Calculated properties

| Formula | Case | Functional | Remark | Result |
|---|---|---|---|---|
| atomic N adsorbed on aminated monoclinic HfO2(001), with 3.8 bridging NH2 and 3.8 bridging OH per nm² | adsorbate surface density 0.95 × 10¹⁸ m⁻² | ωB97M-V//r2SCAN+rVV10 | not checked against measurements; the surface is metastable, as it has a lower form; at best metastable, as a reacted form is lower in r2SCAN+rVV10; a bond of the surface opens | adsorption energy, negative when adsorption is favourable -1.43 eV; adsorption energy per half N<sub>2</sub> molecule consumed, free N<sub>2</sub> as reference 3.58 eV |
| MoO<sub>2</sub>Cl<sub>2</sub>(ads) on Mo<sub>3</sub>Si(110) with Si termination | - | rev-vdW-DF2 | this method missed its lab check | surface binding energy of the adsorbate, E<sub>b</sub> (negative if bound) -2.97 eV; reaction energy to form it from solid molybdenum and gaseous HCl, H<sub>2</sub>O and H<sub>2</sub> -3.48 eV |
| BuSH adsorbed on Si(100)-(2×1), with one H on each dimer atom | undissociated, 0.85 molecules/nm² | RPBE-D3//r2SCAN+rVV10 | not checked against measurements | adsorption energy, negative when adsorption is favourable -0.37 eV |
| Hf(OtBu)4 adsorbed on Ru(0001), with a quarter layer of O in hcp hollows (2×2) | coverage 0.57 per nm², intact | rev-vdW-DF2 | not checked against measurements; a bond of the surface opens | adsorption energy, negative when adsorption is favourable -1.31 eV |
| tricarbonyl(1,3-cyclohexadiene)ruthenium adsorbed on dried amorphous SiO2, with strained, exposed Si and 1.4 free OH per nm² | undissociated, 0.69 molecules/nm² | r2SCAN+rVV10 | this method missed its lab check; one small patch, and a learned potential made the glass; the surface is metastable, as it has a lower form | adsorption energy, negative when adsorption is favourable -0.77 eV |
| (benzene)(1,3-cyclohexadiene)ruthenium adsorbed on β-Si3N4(0001) with 6.0 F and 6.0 NH per nm² | undissociated, 0.67 molecules/nm² | r2SCAN+rVV10 | not checked against measurements | adsorption energy, negative when adsorption is favourable -0.69 eV |
| SiMe2(NMe2)2 adsorbed on a free monolayer of h-BN | undissociated, 0.74 molecules/nm² | HSE06-D3//r2SCAN+rVV10 | not checked against measurements | adsorption energy, negative when adsorption is favourable -0.52 eV |
| Mo(CO)6 adsorbed on TiN(111) with a full monolayer of NH at the next N lattice sites | adsorbed without dissociation, 1.08/nm² | vdW-DF2 | not checked against measurements; an idealized termination | adsorption energy, negative when adsorption is favourable -0.42 eV |